## wurtzite gallium(III) nitride [P63mc, #186], iron on the gallium site paired with lithium on the gallium site, charge 0, spin 5/2, about C1 symmetry
hybrid DFT (HSE06) results
remark: the ground state is unsure; may be spin-contaminated
total spin population on the Fe atoms: 3.84 electrons
total spin population on the Ga atoms: 0.11 electrons
total spin population on the Li atoms: 0.01 electrons
total spin population on the N atoms: 1.04 electrons